First-principles data

- amorphous In-Ga-Zn oxide (In:Ga:Zn = 2:1:1), In atom (bonded to 5 O; to 4 O without the defect; 3.99 Å from the defect) at an O vacancy with one H 2.6 Å away (charge -1; as H on metal; the missing O was bonded to 2 In and 2 Zn; the metals nearest to the vacant site are Zn at 1.6 Å, In at 1.9 Å, In at 2.1 Å, Zn at 2.5 Å and Zn at 3.5 Å): HSE06 on r²SCAN geometries (remark: such values missed their lab check, which had only other elements; a learned potential made the glass; metals trap two of the electrons, and in HSE06 such forms are almost never as stable as charge +1) ¹¹⁵In NQCC (C_Q) 254 MHz
- amorphous In-Ga-Zn-O (In:Ga:Zn = 2:1:3), In atom (bonded to 5 O at 2.10 to 2.28 Å), quenched, defect-free, sample ID 7: r²SCAN with semicore states (remark: such values missed their lab check, which had only other elements; a learned potential made the glass) ¹¹⁵In NQCC (C_Q) 210 MHz
- amorphous In-Ga-Zn oxide (In:Ga:Zn = 5:1:6), In atom (bonded to 6 O; 3.63 Å from the defect) at an O vacancy (charge +2; the missing O was bonded to 1 In and 2 Zn; nearest metals In at 2.2 Å, Zn at 2.7 Å, Zn at 2.8 Å, Zn at 2.8 Å and Zn at 3.0 Å): HSE06 on r²SCAN geometries (remark: such values missed their lab check, which had only other elements; a learned potential made the glass; includes a lasting rearrangement of the glass) ¹¹⁵In NQCC (C_Q) 131 MHz
- amorphous In-Ga-Zn-O (In:Ga:Zn = 3:1:1), In atom (bonded to 4 O; to 5 O without the defect; 3.49 Å from the defect) at an O vacancy holding two H (charge +2; as one H on metal and a hydroxyl; the missing O was bonded to 2 In and 1 Ga; nearest metals Ga at 1.7 Å, In at 2.3 Å, In at 2.9 Å, In at 3.3 Å and Zn at 3.4 Å): LAK on r²SCAN geometries (remark: such values missed their lab check, which had only other elements; a learned potential made the glass; includes a lasting rearrangement of the glass) ¹¹⁵In NQCC (C_Q) -268 MHz
- amorphous-phase In2O3, In atom (bonded to 6 O at 2.09 to 2.37 Å) (the higher in coupling of 2 such), quenched, defect-free, sample ID 7: r²SCAN with semicore states (remark: such values missed their lab check, which had only other elements; a learned potential made the glass) ¹¹⁵In NQCC (C_Q) -233 MHz
- amorphous In-Ga-Zn oxide (In:Ga:Zn = 4:1:1), In atom (bonded to 6 O at 2.07 to 2.36 Å), defect-free, quenched sample 6: r²SCAN with semicore states (remark: such values missed their lab check, which had only other elements; a learned potential made the glass; the sign means little, as η is near 1) ¹¹⁵In NQCC (C_Q) -150 MHz
- amorphous In-Ga-Zn-O (In:Ga:Zn = 1:2:1), In atom (bonded to 5 O; 3.27 Å from the defect) at an O vacancy holding one H (charge +1; as H on metal; the missing O was bonded to 1 In and 2 Ga; nearest metals Ga at 1.8 Å, In at 2.3 Å, Zn at 2.8 Å, Zn at 2.8 Å and Zn at 3.1 Å): HSE06 on r²SCAN geometries (remark: such values missed their lab check, which had only other elements; a learned potential made the glass) ¹¹⁵In NQCC (C_Q) -291 MHz
- amorphous In-Zn-O with In:Zn = 1:5, In atom (bonded to 5 O; to 6 O without the defect; 2.35 Å from the defect) at an O vacancy (charge +2; the missing O was bonded to 3 In and 1 Zn; nearest metals In at 2.3 Å, In at 2.4 Å, In at 2.7 Å, Zn at 2.8 Å and Zn at 3.2 Å): LAK on r²SCAN geometries (remark: such values missed their lab check, which had only other elements; a learned potential made the glass) ¹¹⁵In NQCC (C_Q) -234 MHz
- amorphous In-Ga-O with In:Ga = 1:2, In atom (bonded to 6 O; 2.61 Å from the defect) at interstitial H (charge -1; as a hydroxyl; nearest metals Ga at 2.5 Å, In at 2.6 Å, Ga at 2.8 Å, In at 2.9 Å and Ga at 2.9 Å): LAK on r²SCAN geometries (remark: such values missed their lab check, which had only other elements; a learned potential made the glass; metals trap two of the electrons, and in HSE06 such forms are almost never as stable as charge +1; includes a lasting rearrangement of the glass; the sign means little, as η is near 1) ¹¹⁵In NQCC (C_Q) -130 MHz
- amorphous In-Zn-O with In:Zn = 5:1, In atom (bonded to 5 O; to 6 O without the defect; 1.88 Å from the defect) at an O vacancy (charge 0; the missing O was bonded to 3 In; nearest metals In at 1.8 Å, In at 1.9 Å, In at 2.2 Å, Zn at 3.4 Å and Zn at 3.5 Å): HSE06 on r²SCAN geometries (remark: such values missed their lab check, which had only other elements; a learned potential made the glass; it may ionize in a larger cell; includes a lasting rearrangement of the glass) ¹¹⁵In NQCC (C_Q) -126 MHz
- amorphous In-Ga-Zn-O (In:Ga:Zn = 4:2:3), In atom (bonded to 6 O; 3.97 Å from the defect) at an O vacancy holding one H (charge -1; as H on metal; the missing O was bonded to 3 In and 1 Zn; nearest metals In at 2.0 Å, In at 2.0 Å, Zn at 2.3 Å, In at 2.7 Å and Zn at 3.2 Å): DFT-r2SCAN (remark: such values missed their lab check, which had only other elements; a learned potential made the glass; it may ionize in a larger cell; metals trap two of the electrons, and in HSE06 such forms are almost never as stable as charge +1) ¹¹⁵In NQCC (C_Q) -174 MHz, electric-field-gradient (EFG) asymmetry η 0.74
- amorphous InGaZnO4 generated with a cooling rate of 3 K/ps, In atom (with a share of the trapped electrons; neighbours O at 2.14, 2.20, 2.21, 2.24 and 2.65 Å; nearest metal In at 2.67 Å; 5.9 Å from the defect) at interstitial H (charge -1; as a hydroxyl; nearest metals Ga at 2.4 Å, Zn at 2.4 Å, In at 2.5 Å, In at 2.8 Å and Ga at 3.3 Å): DFT-r2SCAN (remark: such values missed their lab check, which had only other elements; a learned potential made the glass; it may ionize in a larger cell; metals trap two of the electrons, and in HSE06 such forms are almost never as stable as charge +1; includes a lasting rearrangement of the glass; the sign means little, as η is near 1) ¹¹⁵In NQCC (C_Q) 149 MHz, electric-field-gradient (EFG) asymmetry η 0.99
- amorphous In-Ga-Zn-O (In:Ga:Zn = 3:2:1), In atom (bonded to 6 O; to 5 O without the defect; 3.88 Å from the defect) at an O vacancy (charge 0; the missing O was bonded to 2 In and 1 Ga; nearest metals In at 1.5 Å, In at 1.8 Å, Ga at 2.2 Å, In at 3.6 Å and Ga at 3.7 Å): HSE06 on r²SCAN geometries (remark: such values missed their lab check, which had only other elements; a learned potential made the glass; the structure isn't a minimum in HSE06) ¹¹⁵In NQCC (C_Q) 248 MHz
- amorphous In-Ga oxide (In:Ga = 2:1), In atom (bonded to 6 O; 2.50 Å from the defect) at an O vacancy holding two H (charge +2; as one H on metal and a hydroxyl; the missing O was bonded to 4 In; nearest metals In at 2.1 Å, In at 2.2 Å, In at 2.5 Å, In at 2.6 Å and Ga at 3.6 Å): LAK on r²SCAN geometries (remark: such values missed their lab check, which had only other elements; a learned potential made the glass) ¹¹⁵In NQCC (C_Q) -269 MHz
- amorphous In-Ga-O with In:Ga = 3:1, In atom (bonded to 6 O; 3.43 Å from the defect) at an O vacancy holding one H (charge +1; as H on metal; the missing O was bonded to 3 In and 1 Ga; nearest metals Ga at 1.8 Å, In at 2.2 Å, In at 2.3 Å, In at 2.8 Å and Ga at 3.4 Å): LAK on r²SCAN geometries (remark: such values missed their lab check, which had only other elements; a learned potential made the glass; the sign means little, as η is near 1) ¹¹⁵In NQCC (C_Q) -186 MHz
- amorphous In-Zn-O with In:Zn = 1:3, In atom (bonded to 5 O and 1 H; to 6 O without the defect; 2.07 Å from the defect) at an O vacancy holding one H (charge -1; as H on metal; the missing O was bonded to 2 In and 2 Zn; nearest metals Zn at 1.9 Å, In at 1.9 Å, Zn at 2.1 Å, In at 2.4 Å and Zn at 2.7 Å): DFT-r2SCAN (remark: such values missed their lab check, which had only other elements; a learned potential made the glass; it may ionize in a larger cell; metals trap two of the electrons, and in HSE06 such forms are almost never as stable as charge +1) ¹¹⁵In NQCC (C_Q) 151 MHz, electric-field-gradient (EFG) asymmetry η 0.78